Simulation summary

Q: What does EAM (force field) give for the Fe-Pt-Ni compound FePt2Ni in P-6m2?
A: The single-crystal elastic constant C44 is 42.99 GPa, the Hill-averaged Poisson ratio is 0.398, the longitudinal acoustic velocity (polycrystalline average) is 4.050 km/s, the polycrystalline transverse sound velocity is 1.665 km/s and the Debye temperature from elastic constants is 242.0 K.